Simulation summary

alpha-quartz GeO2 (P3121), Al incorporated on the Ge sublattice next to Al incorporated on the Ge sublattice, charge -1, spin 1/2, about C1 symmetry, nucleus: O with 1 Ge at 1.70 Å and 1 Al at 1.72 Å, 2.88 Å from the atom with the most spin | DD-PBE0 on HSE06 geometries | isotropic ¹⁷O hyperfine coupling a -0.70 MHz | axial ¹⁷O hyperfine coupling b (A∥ = a + 2b) -4.02 MHz | quadrupole coupling eQVzz/h of ¹⁷O -6.24 MHz | net spin on the atom (in its Voronoi cell) 0.020 electrons
In-Ga-Zn oxide (amorphous, 3:1:2 metal atomic ratio), In atom (bonded to 6 O; 2.59 Å from the defect) at interstitial H (charge -1; as a hydroxyl; nearest metals In at 2.5 Å, In at 2.6 Å, Zn at 2.6 Å, Zn at 2.7 Å and Zn at 2.7 Å) | LAK on r2SCAN geometries (remark: such values missed their lab check, which had only other elements; a learned potential made the glass; metals trap two of the electrons, and in HSE06 such forms are almost never as stable as charge +1; includes a lasting rearrangement of the glass) | quadrupole coupling C_Q of ¹¹⁵In -196 MHz
bare GaN(10-10), surface N atom (bonded to 3 Ga, and to Sn of the adsorbate; 0.1 Å above the adsorbate-free surface's top heavy atom) beside intact adsorbed Sn(NMe2)4, coverage 1.01 per nm² | PBEsol ΔSCF on r2SCAN+rVV10 geometries (remark: its lab check passed, but had no case like this) | core-level N 1s binding energy (from the vacuum level of the adsorbate-free surface, calibrated to one measured line) 402.18 eV | core-level N 1s binding-energy shift (relative to the substrate's own line) 0.10 eV
wet chemical oxidation of the Ge-Si bond in SiGe (cluster model Ge(OH)3-SiH3) by aqueous H2SO5, 3 additional explicit water molecules, 1 M preassociated etchant, stepwise oxidation | r2SCAN-D4/SMD//B3LYP-D4 (remark: this method missed its lab check; ωB97M-V's barriers for Ge and SiGe are far above those from measured etch rates) | Gibbs energy barrier at 25 °C (largest rise from the reactants or any minimum reached first) 59.6 kJ/mol | log10 of the Eyring rate per bond in s⁻¹ (25 °C, 1 mol/L of preassociated etchant) 2.3
non-crystalline Ga2O3, nearest metal to an H on metal at an O vacancy holding one H (charge +1) | r2SCAN ΔSCF (remark: not checked against measurements; a learned potential made the glass; some sites include a lasting rearrangement of the glass) | scatter (1σ) of the core-level Ga 2p binding-energy shift (over 24 sites where that is Ga) 0.22 eV
Fe (Im-3m), under uniaxial tension along [110], all other stress components relaxed | PBEsol (remark: past the first instability in PBEsol) | stiffness of the softest long-wavelength acoustic wave (at 15% tensile strain) -1.5 GPa | stiffness of the softest long-wavelength acoustic wave (at 17.5% tensile strain) -3.3 GPa | stiffness of the softest long-wavelength acoustic wave (at 27.5% tensile strain) -22.1 GPa
amorphous In-Zn oxide (In:Zn = 1:3), O atom (of those within 4 Å) whose 1s level changes most at an O vacancy (charge 0) | r2SCAN ΔSCF (remark: not checked against measurements; a learned potential made the glass; most sites may ionize in a larger cell; some sites aren't minima in HSE06; some sites include a lasting rearrangement of the glass) | core-level O 1s binding-energy shift (relative to its element's mean in the defect-free film, mean over 27 sites) -0.03 eV | core-level O 1s binding-energy shift (relative to its element's mean in the defect-free film, lowest of 27 sites) -0.82 eV | core-level O 1s binding-energy shift (relative to its element's mean in the defect-free film, highest of 27 sites) 0.80 eV | scatter (1σ) of the core-level O 1s binding-energy shift (over 27 sites) 0.34 eV | core-level O 1s binding-energy shift (relative to its element's mean in the defect-free film, mean over the 3 sites where it's bonded to 2 In and 2 Zn) -0.19 eV | core-level O 1s binding-energy shift (relative to its element's mean in the defect-free film, mean over the 4 sites where it's bonded to 3 In and 1 Zn) -0.30 eV
loss of one N(CH3)2 ligand from adsorbed Ti(N(CH3)2)4 to give adsorbed Ti(N(CH3)2)3 and adsorbed N(CH3)2 on Si-terminated TiSi2(111) in the C54 structure, carrying 5.5 I per nm², 1.82 nm² surface supercell | rev-vdW-DF2 (remark: the barrier may be too high, as the path starts above the reactants' lowest state; the layer rearranges into a higher form than its reference, and a lower one may exist) | Ti-N distance in the transition state (breaking bond) 3.21 Å | magnitude of the transition state's imaginary frequency (rigid slab) 16 cm-1 | net Bader charge on the adsorbate in the transition state -0.06 e | zero-point correction to the forward barrier 0.11 eV
Hf0.5Zr0.5O2:Ca (Pca2₁, 6.25% cation-site substitution, 3.12% of O sites vacant for charge balance), coherent with the (001) plane of the polar phase at -2% biaxial strain, in its own most stable orientation, one SQS supercell (Hf15Zr15Ca2O62) | LDA (remark: not checked against measurements) | shortest edge of the pseudocubic cell 4.902 Å | middle edge of the pseudocubic cell 5.097 Å | longest edge of the pseudocubic cell 5.232 Å
pristine platinum (111) substrate, C atom (in C4H10AlO; bonded to 3 H and Al) of the adsorbed product of the step AlMe2(OiPr) → AlMe(OiPr)* + Me*, θ = 0.94 nm⁻² | r2SCAN on r2SCAN+rVV10 geometries (remark: the program warned about the relaxation's electronic state; the product may have lower forms) | Bader charge of C (ground state) -0.71 e | Bader charge of C (with the core hole, counting its charge) -1.36 e | adsorbate's gain of Bader electrons with the core hole (which overstates the charge transfer) 0.46
OH-terminated α-cristobalite SiO2(101) with 4.9 single Si-OH groups per nm², band of the bend of OH bonded to Mg and Si (one mode per cell) at the reacting site after the step O-SiMe3* + MgCp2 → O-Mg(C5H5)* + Si(C5H5)Me3 (earlier: SiMe3(NMe2) binds at O-H and loses NMe2 as HNMe2), 1.6 nm² supercell | r2SCAN+rVV10 (remark: the product may have lower forms) | share of the named motion in the band 76 %
RhCl3* → RhCl2* + Cl* on Rh(111) precovered with 7.0 CH3/nm², 1.01 nm² surface supercell | harmonic transition-state theory on optB88-vdW//rev-vdW-DF2 (remark: the same calculation in rev-vdW-DF2 missed its lab check on clean surfaces' barriers; the saddle has no imaginary mode on a rigid slab; may be too fast, as any rise to the separated fragments isn't counted) | log10 of the forward rate constant in s⁻¹ (200 °C) 6.0 | log10 of the forward rate constant in s⁻¹ (300 °C) 7.0 | log10 of the forward rate constant in s⁻¹ (400 °C) 7.8 | log10 of the reaction probability per collision from the gas (300 °C, if the layer doesn't block it) 0.0
the reactant complex of the gas-phase protolysis SiCl2(OH)2 + H2O → SiCl(OH)3 + HCl, singlet | ωB97M-V//ωB97X-D3(BJ) (remark: not checked against measurements) | enthalpy at 298 K relative to the separated reactants -30.1 kJ/mol
GaAs, Se incorporated on the As sublattice next to Be incorporated on the Ga sublattice, charge 0, atom: Ga with 3 As at 2.44 to 2.45 Å and 1 Se at 2.55 Å, 2.6 Å from the defect | r2SCAN ΔSCF (remark: such values missed their lab check, which had only other elements; one k-point can split like atoms by about 0.3 eV) | core-level Ga 2p binding-energy shift (relative to the perfect crystal) 0.33 eV | initial-state part of the Ga 2p shift (relative to the perfect crystal) 0.29 eV | final-state (screening) part of the Ga 2p shift (relative to the perfect crystal) 0.04 eV
the gas-phase protolysis HfI4 + CH3CH2OH → Hf(CH3CH2O)I3 + HI | transition-state theory with Eckart tunneling on r2SCAN-D4//ωB97X-D3(BJ) (remark: the same calculation in ωB97M-V missed its lab check on rates) | log10 of the rate constant in cm³ molecule⁻¹ s⁻¹ (100 °C, high-pressure limit) -13.3 | log10 of the rate constant in cm³ molecule⁻¹ s⁻¹ (200 °C, high-pressure limit) -13.5 | log10 of the rate constant in cm³ molecule⁻¹ s⁻¹ (300 °C, high-pressure limit) -13.6 | log10 of the rate constant in cm³ molecule⁻¹ s⁻¹ (400 °C, high-pressure limit) -13.6
distorted cubic TaN(100) without adsorbates, O atom (bonded to C and Ti, and to Ta of the surface; one of 4 alike) of intact adsorbed Ti(OiPr)4, θ = 0.65 nm⁻² | RPBE ΔSCF on r2SCAN+rVV10 geometries (remark: not checked against measurements; the thin slab distorts; the surface is metastable, as it has a lower form; the slab is probably too thin, so it may be 0.4 eV off; the hole is probably overscreened in this small cell) | core-level O 1s binding-energy shift (relative to O bonded to C and Ti in gaseous Ti(OiPr)4, after adding the adsorbate-free surface's work function) -0.91 eV
amorphous In-Ga oxide (In:Ga = 3:1), O atom (neighbours Ga at 1.86 Å (which has 4 O), In at 2.14 Å (6 O), In at 2.32 Å (6 O), In at 2.39 Å (6 O)), defect-free, quenched sample 7, 1 eV broadening, energy scale calibrated to ZnO's measured peak | r2SCAN with a full core hole (remark: such values missed their lab check; a learned potential made the glass) | onset of the O K-edge absorption (where the cross-section reaches 0.25 Mb) 532.24 eV | centroid of the O K-edge absorption (over 528 to 548 eV) 538.21 eV | peak energy of the O K-edge absorption (1st of 2 peaks) 534.2 eV | peak energy of the O K-edge absorption (2nd of 2 peaks) 538.6 eV
amorphous InGaZnO4 (cooled at 270 K/ps), O atom (bonded to 1 In, 1 Ga and 2 Zn; 2.89 Å from the defect) at an O vacancy (charge +2; the missing O was bonded to 1 In, 1 Ga and 1 Zn; nearest metals Zn at 1.9 Å, In at 2.2 Å, Zn at 2.5 Å, Ga at 3.1 Å and Zn at 3.4 Å) | r²SCAN (remark: not checked against measurements; a learned potential made the glass; includes a lasting rearrangement of the glass; without the cell's charged background, about 0.2 eV higher per unit of positive charge; with the core hole its sign may differ) | initial-state O 1s binding-energy shift (relative to its element's mean in the defect-free film) 0.50 eV | initial-state O 1s binding-energy shift (relative to the same atom without the defect) 0.31 eV
a-Al2O3-coated a-InGa3Zn2O8, interstitial O (charge 0; 2.9 Å into the amorphous Al2O3 from the interface; nearest its centre are O at 0.0 Å, O at 1.5 Å and Al at 2.1 Å) in a stack | PBEsol on HSE06 geometries (remark: atoms' shifts narrowly missed their lab check; one small model of the interface; includes a wider rearrangement of the stack) | initial-state O 1s binding-energy shift caused by the defect (mean over 2 atoms 2.6 Å from the defect's centre) -0.41 eV | initial-state O 1s binding-energy shift caused by the defect (one atom 2.9 Å from the defect's centre, the lower in value of 2 sorts there) -0.24 eV | initial-state O 1s binding-energy shift caused by the defect (one atom 2.9 Å from the defect's centre, the higher in value of 2 sorts there) -0.08 eV | initial-state Al 2p binding-energy shift caused by the defect (one atom 2.9 Å from the defect's centre, the lower in value of 2 sorts there) -0.17 eV | initial-state Al 2p binding-energy shift caused by the defect (one atom 2.9 Å from the defect's centre, the higher in value of 2 sorts there) 0.16 eV | initial-state In 3d binding-energy shift caused by the defect (one atom 3.3 Å from the defect's centre) -0.13 eV
AlN (wurtzite), Zn content 16.7% and Hf content 16.7% of cation sites, (0001) film, -1% biaxial strain, Al32Zn8Hf8N48 SQS cell, homogeneous polarization switching via the h-BN-like structure | PBEsol (remark: not checked against measurements) | switching barrier 349.6 meV per formula unit | energy of the reversed state relative to the start, with the dopants left in place -8.0 meV per formula unit | spontaneous polarization (half the charge switched along c) 125.5 μC/cm²
the reaction Cu(hfac)(vtms)* + H* → Cu(vtms)* + Hhfac* on Cu(111), Hhfac: hexafluoroacetylacetone (enol), hfac: hexafluoroacetylacetonate, vtms: vinyltrimethylsilane, SiC5H12 | rev-vdW-DF2 (remark: this method missed its lab check; the saddle is only one stage's, and another may be higher; DFT didn't follow the whole path) | activation barrier from the separately adsorbed reactants 0.88 eV
Zr–O bond cleavage by F⁻ in the zirconium silicate cluster model Zr(OSiH3)2(OH)-OSiH3 in aqueous solution, 3 extra explicit H2O, [etchant] = 1 M, incoming ligand coordinates to the metal first | ωB97M-V/SMD//B3LYP-D4 (remark: this method missed its lab check; includes the metal's uptake of water; the metal may hold too few waters; forms with a further bridge, which can be much lower, were left out) | electronic energy of the product complex relative to the separated reactants -117.6 kJ/mol
AlN:Zr with compensating cation vacancies, layered hexagonal with the layers fixed flat, cation-site fractions 6.25% Zr and 2.08% vacant, on a wurtzite-phase (0001) template at +2% epitaxial strain, single quasirandom Al44Zr3N48 supercell | PBEsol (remark: not checked against measurements) | lattice constant a 3.221 Å | lattice constant c 4.333 Å
In-Ga-Zn oxide (amorphous, 2:3:1 metal atomic ratio), O atom (bonded to 2 In and 1 Ga at 1.86 to 2.20 Å), defect-free, melt-quenched sample 4 | r2SCAN with semicore states (remark: such values missed their lab check; a learned potential made the glass) | quadrupole coupling C_Q of ¹⁷O 5.08 MHz
gas-phase dissociation Zr(OMe)4(PH3) → Zr(OMe)4 + PH3 | r2SCAN-D4//ωB97X-D3(BJ) (remark: not checked against measurements) | bond dissociation energy at 0 K 0.11 eV
β-Si3N4(0001) with 6.0 NH2 and 6.0 NH per nm², reaction N-H* + B(OEt)3 → N-B(OEt)2* + EtOH (first ligand exchange), 1.50 nm² cell | HSE06-D3(BJ)//r2SCAN+rVV10 with a ωB97M-V cluster correction (remark: r2SCAN+rVV10 missed its lab check on barriers) | activation barrier (from the adsorbed state) 1.39 eV | transition-state energy (relative to the separated reactants) 0.63 eV | reverse barrier (from the adsorbed products) 1.03 eV | overall barrier (largest rise from any state to a later one, desorption included) 1.39 eV
Al3Ni2 (P-3m1), V_Al–Cl complex, lowest inequivalent Al site, Cl nearest neighbours: 3 Al, 1 Ni, host Ni off lattice sites, including creation of the vacancy, HCl as Cl source (H2 given off), removed Al relative to pure Al | r²SCAN (remark: not checked against measurements) | solution energy (without zero-point energy) 3.64 eV | solution energy (with zero-point energy) 3.63 eV
free-standing (112) slab of tetragonal (P42/nmc) HfO2 with 8 cation layers, both surfaces with 2 × (2 F in place of one O) per 36 Å² cell each, indexed to a 3.6 Å × 3.6 Å × 5.2 Å cell | r2SCAN on r2SCAN+rVV10 geometries (remark: not checked against measurements; the bare film is only metastable; it may have no barrier to the lower form; only metastable) | energy change from the bare film (per O replaced by 2 F, taking up HF and giving off H2O, negative if favorable) -2.872 eV
Hf0.5Zr0.5O2:Sr (Pca2₁, 3.12% cation-site substitution, 1.56% of O sites vacant for charge balance), (001) film, +1% biaxial strain, Zr16Hf15SrO63 SQS cell, homogeneous polarization switching via the tetragonal phase | LDA (remark: the same calculation in r2SCAN+rVV10 missed its lab check; real films switch at far lower fields) | intrinsic coercive field from the path's steepest slope (forward) 10.9 MV/cm | intrinsic coercive field from the path's steepest slope (backward) 7.9 MV/cm
rutile TiO2 (P42/mnm), Zn incorporated on the Ti sublattice, atoms exchanged with reservoirs of the pure elements | HSE06 (remark: a hybrid suits this metal reservoir poorly; not checked against measurements) | formation energy with Fermi level at valence band top (charge +2) 7.24 eV | formation energy with Fermi level at valence band top (charge 0) 8.59 eV
Bi impurity at the Mo(110)/bcc-Ta(110) coincidence-site-lattice interface, area per solute 0.63 nm², surface cell ratio 9:8, relative rotation 19.5°, residual Ta strain 1.1% / 1.1% | r²SCAN (remark: this method missed its lab check; an idealized interface, with no sites tried inside the Ta; an atom of the conductor has entered the other material) | Rice-Wang change in the work of separation per solute atom (negative if embrittling) (solute on the Mo fracture surface) -4.92 eV | change in the work of separation per area (solute on the Mo fracture surface) -1.25 J/m²
reaction SiH4* → SiH3* + H* on Ru/Si-terminated CsCl-type RuSi(110) with 2.1 trimethylenemethane (tmm) per nm² preadsorbed, 0.97 nm² cell, tmm: trimethylenemethane | harmonic transition-state theory on r2SCAN+rVV10//rev-vdW-DF2 (remark: the same calculation in rev-vdW-DF2 missed its lab check on clean surfaces' barriers; it may split as it lands) | log10 of the forward rate constant in s⁻¹ (200 °C) 9.5 | log10 of the forward rate constant in s⁻¹ (300 °C) 10.2 | log10 of the forward rate constant in s⁻¹ (400 °C) 10.7